First-principles data

rocksalt MgO, cobalt at the magnesium position (Co_Mg), charge -1, spin 1, about Oh symmetry, nucleus: Co with 6 O at 2.21 Å, part of the defect and with the most spin by r²SCAN on HSE06 geometries (remark: transition-metal guests' couplings missed their lab check; the orbital term is left out, and may be large; in a test radical the isotropic part was over 25% off the all-electron value) => isotropic ⁵⁹Co hyperfine coupling a -165 MHz, axial ⁵⁹Co hyperfine coupling b (A∥ = a + 2b) 0.00 MHz
alpha-Al2O3 [R-3c], Co on Al's site, charge -2, spin 1, about C3 symmetry, nucleus: Co with 6 O at 2.04 to 2.18 Å, part of the defect and with the most spin by DD-PBE0 on HSE06 geometries (remark: transition-metal guests' couplings missed their lab check; the orbital term is left out, and may be large) => isotropic ⁵⁹Co hyperfine coupling a -189 MHz, axial ⁵⁹Co hyperfine coupling b (A∥ = a + 2b) -4.33 MHz
wurtzite AlN [P63mc], Co on Al's site, charge -2, spin 1, about C1 symmetry, nucleus: Co with 4 N at 2.06 to 2.14 Å, part of the defect and with the most spin by r²SCAN on HSE06 geometries (remark: transition-metal guests' couplings missed their lab check; the orbital term is left out, and may be large; in a test radical the isotropic part was over 25% off the all-electron value) => isotropic ⁵⁹Co hyperfine coupling a -102 MHz, axial ⁵⁹Co hyperfine coupling b (A∥ = a + 2b) -8.76 MHz